Calculated properties

PET-MAD-S 1.6 (machine-learned potential) gives the neutral V_Pd defect (next to 8 Pd and 4 Pt) in RhPtPd6 intermetallic (#123) (32-atom cell, from the pure elements) a ΔEf of 1.6 eV.

r2SCAN+SOC predicts that the neutral S_i defect in Zn6S5Se (#6) (24-atom cell, from the pure elements) (remark: doubtful: it includes the strain energy of another functional's geometry) has a ΔEf of 2.4 eV.

DFT-PBEsol predicts that the neutral V_Br defect in hexagonal LaBr3 (#176) (24-atom cell, Br-rich) has a ΔEf of 3.5 eV.

DFT-r2SCAN predicts that the neutral Si_Mn defect in yttrium manganese silicide YMnSi (#62) (24-atom cell, from the pure elements) has a ΔEf of 0.4 eV.